Calculated properties

At the r2SCAN+rVV10 level, MgB7(011) (Imma)/Nb2O5(100) (C2/c) shows a work of separation of 1.94 J/m², a shortest distance across of 1.45 Å and an interface dipole of -0.26 eV.
According to r2SCAN+rVV10, Aem2 Bi2TeO5(100) on R3m MoS2(0001) has a work of separation of 0.36 J/m², a shortest distance across of 3.21 Å and an interface dipole of -0.11 eV.
At the r2SCAN+rVV10 level, Sb(0001)/Si-terminated W5Si3(110) shows a work of separation of 0.88 J/m², a work of adhesion (at most twice the metal's surface energy) of 0.60 J/m², a contact angle of 0 degrees and a spacing of 1.90 Å.
According to r2SCAN+rVV10, Im-3m Cr(110) on F-43m NbFeSb(110) (remark: this method failed a lab check: work of separation) has a work of separation of 4.48 J/m².
According to r2SCAN+rVV10, ZrMo2(110) (Fd-3m)/Ba2ZnBi2(011) (Ibam) (remark: this method failed a lab check: work of separation) has a work of separation of 2.03 J/m².
At the r2SCAN+rVV10 level, TaNi3(100) (Pmmn)/Pt2B(0001) (P63/mmc) shows a work of separation of 4.58 J/m², a shortest distance across of 2.47 Å and a contact potential of -0.41 eV.
According to r2SCAN+rVV10, CdS(11-20) (P63mc)/Y3TaO7(110) (C2221) has a work of separation of 1.01 J/m², a shortest distance across of 2.19 Å and an interface dipole of 0.70 eV.
According to r2SCAN+rVV10, Cr3C2(001) (Pnma)/Ba4Sb2O(101) (I4/mmm) (remark: this method failed a lab check: work of separation) has a work of separation of 1.52 J/m².